First-principles data

intermetallic Fe2CrAl in F-43m was studied in r²SCAN, where its net moment equals 0.4 μB per atom. Experiment gives Fe2CrAl (L21, Fm-3m) a saturation moment per atom of 0.417 μB (4.2 K).
NaGdCu6O8 in Pm-3 was studied in r2SCAN+U, where its net moment equals 0.0 μB per atom.
Within GGA-PBEsol, Hf3O (hafnium oxide) in R-3c is found to have a net moment of 0.0 μB per atom.
LiMnCl3 in R-3 was studied in r2SCAN+U+rVV10, where its net moment equals 0.0 μB per atom.
intermetallic Sc6Ru5Ag in Immm was studied in r²SCAN, where its net moment equals 0.0 μB per atom.
intermetallic Ca4RhIn in C2/c was studied in r²SCAN, where its net moment equals 0.0 μB per atom.
Sc4C3 (scandium carbide) in I-43d was studied in r2SCAN+rVV10, where its net moment equals 0.0 μB per atom.
CaMg2N2 (calcium magnesium nitride) in P-3m1 was studied in HSE, where its net moment equals 0.0 μB per atom.
Y2BeO4 (yttrium beryllium oxide) in Pnma was studied in r2SCAN+rVV10, where its net moment equals 0.0 μB per atom.
kesterite Cu2ZnSnS4 was studied in HSE, where its net moment equals 0.0 μB per atom.
Al2(CN2)3 in R-3c was studied in r²SCAN, where its net moment equals 0.0 μB per atom.
Within HSE06+D3, In2Te3 in P-3m1 is found to have a net moment of 0.0 μB per atom.
Mg8ZnN6 (magnesium zinc nitride) in P63/mcm was studied in HSE, where its net moment equals 0.0 μB per atom.
Within HSE, LiBaP (lithium barium phosphide) in P63/mmc is found to have a net moment of 0.0 μB per atom.
ZrRu3C (zirconium ruthenium carbide) in Pm-3m was studied in r²SCAN, where its net moment equals 0.0 μB per atom.
intermetallic Sc3Hf2Pb3 in P63/mcm was studied in r²SCAN, where its net moment equals 0.0 μB per atom.